Computed values

Within MACE-MPA-0 (machine-learned potential), As(Ge) (6-fold site) in Ni3Ge2 in #13 (on 1 of 12 sublattice sites) is found to have an energy of substitution of 0.17 eV.
Ag2Al in C2/c was studied in BEEF-vdW, where its density of states N(E) averaged over approximately EF ± 0.2 eV equals 0.308 states/eV per atom.
FeGa2Al6 in P-62m was studied in MS-B86bl, where its density of states N(E) averaged over approximately EF ± 0.2 eV equals 0.275 states/eV per atom, its electron spin polarization in an energy window around EF equals 9.12 % and its maximum site-projected spin moment equals 0.633 μB.
The (10-10) surface of Fe7Co2 in P-3m1 (3.4 Å film) was studied in PBEsol+SOC, where its E_surf equals 2.90 J/m².
The (101) surface of LaCu2Zn4 in I4/mmm (4.0 Å film) was studied in HSEsol (remark: doubtful: it includes the strain energy of another functional's geometry), where its E_surf equals 1.40 J/m².
Mo(Zr) in ZrB2 in #164 (on 1 of 18 sublattice sites) was studied in SOGGA, where its density of states N(E) averaged over approximately EF ± 0.4 eV equals 0.152 states/eV per atom.
Within r2SCAN, Sn(Sb) in Sc4CSb2 in #139 (on 1 of 10 sublattice sites) is found to have a density of states N(E) averaged over approximately EF ± 0.4 eV of 0.710 states/eV per atom.
Ta(Hf) in CsRbAg2HfSe4 in #3 (on 1 of 4 sublattice sites) was studied in r2SCAN, where its energy of substitution equals 2.75 eV.
Th2NSbO in #119 was studied in SCAN+rVV10, where its mh* (harmonic average over directions) equals 0.291 m₀.
Within PET-OMat-S (machine-learned potential), Na(Mo) in TaMoN in #129 (on 1 of 8 sublattice sites) is found to have an energy of substitution of 3.86 eV.
Neutral C(Al) (3-fold site) in GdAl3C3 in #194 (simulation box of 42 atoms) was studied in r2SCAN, where its density of states N(E) averaged over approximately EF ± 0.4 eV equals 0.069 states/eV per atom, its electron spin polarization in an energy window around EF equals 34.50 %, its total spin magnetic moment of the cell equals 42.83 μB and its maximum site-projected spin moment equals 6.819 μB.
The (11-20) surface plane of V4AuAsN2 in #187 (6.0 Å thick layer) was studied in PBEsol, where its E_surf equals 2.08 J/m².
Neutral V(Pd) (next to 3 Hf, 3 In, 4 Pd and 1 Zr) in HfZrPd4In2 in #187 (32-site supercell, all Δμ = 0 relative to the elemental phases) was studied in PBEsol, where its E_form equals 1.22 eV.
brookite (TiO2) was studied in r2SCAN, where its calculated lowest direct band-gap energy E_dir equals 2.684 eV. Experiment gives it a band gap of 3.0 eV (brookite).
Si(Al) (next to 1 As and 3 P) in In2Al2P3As in #156 (on 1 of 8 sublattice sites) was studied in PBEsol (remark: doubtful: the moment doesn't fit the electron count, so bands are partly filled on this k-mesh), where its calculated largest spacing between adjacent energy levels near the Fermi level equals 0.275 eV and its calculated gap between the highest occupied and lowest unoccupied levels equals 0.000 eV.
Within HSE06, the (11-20) surface of CeTi2O6 in P-31m (10.1 Å film) is found to have an EA of 4.39 eV.
Sc7Co2S2 in #44 was studied in HSE06, where its density of states N(E) averaged over approximately EF ± 0.4 eV equals 0.460 states/eV per atom.
S substituting for O (next to 2 Sc and 1 W) in Sc2WBiO8 in Cmmm (1 in 16) was studied in r2SCAN, where its length of lattice vector a equals 7.057 Å, its unit-cell edge length b equals 6.802 Å, its unit cell dimension c equals 6.611 Å, its doped-site bond distance d_avg, averaged over the 3 nearest neighbours equals 2.486 Å and its ΔV/V (per-atom volumes) equals 5.603 %.
Within HISS, the (100) surface of CaAl2Se4 in I422 (3.7 Å film) (remark: doubtful: it includes the strain energy of another functional's geometry) is found to have an E_surf of 0.19 J/m².
The (100) surface plane of NbFeNi2 in #139 (3.6 Å thick layer) was studied in r2SCAN, where its calculated VBM–CBM gap equals 0.00 eV.
The (110) surface plane of ScPtAgZn in #216 (4.5 Å thick layer) was studied in LDA (remark: doubtful: it includes the strain energy of another functional's geometry), where its E_surf equals 1.61 J/m².
Neutral N(i) in Li2IrSi3 in #194 (simulation box of 36 atoms) was studied in r2SCAN, where its maximum host-atom displacement equals 0.189 Å.
Within r²SCAN+rVV10, the (110) surface plane of MgHfNiZn in #216 (8.9 Å thick layer) is found to have a work function of 4.15 eV.
Al4B4P2Sb5As in #1 was studied in PBEsol (remark: doubtful: it relaxed to a cell whose proportions differ from the given one's by over 8%), where its formation energy from the elements equals 0.22 eV per atom.
Within HSE06, neutral V(Al) (next to 4 Al, 4 Ta and 4 Ti) in Ti2TaAl3 in #65 (simulation box of 36 atoms) is found to have a density of states N(E) averaged over approximately EF ± 0.4 eV of 0.513 states/eV per atom.
Si(Al) (next to 4 As) in In2AlPAs2 in #1 (on 1 of 4 sublattice sites) was studied in TM (remark: doubtful), where its calculated largest spacing between adjacent energy levels near the Fermi level equals 0.440 eV.
Within PBEsol, the (10-10) surface plane of AlSiO3 in #162 (4.1 Å thick layer) is found to have an ionisation energy of 5.70 eV.
Within PBEsol, the (10-10) surface of La3CoGa3Ge2 in P-62m (6.2 Å film) is found to have a density of states N(E) averaged over approximately EF ± 0.2 eV of 0.738 states/eV per atom and a maximum site-projected spin moment of 0.000 μB.
The (100) surface of MgCoGe in P4/nmm (17.3 Å film) was studied in HISS (remark: doubtful: it includes the strain energy of another functional's geometry), where its E_surf equals 1.73 J/m².
Within MACE-MPA-0+D3(BJ) (machine-learned potential), CdHgGeSiP4 in #82 is found to have a bulk modulus B of 83 GPa.
The (100) surface plane of SrSeO3 in #62 (18.7 Å thick layer) was studied in PBEsol, where its EA equals 2.01 eV.
Ga(Pt) (site 3 of 3) in La2Pt4Al3Si in #21 (on 1 of 12 sublattice sites) was studied in PET-OMAD-S (machine-learned potential), where its energy of substitution equals 1.51 eV.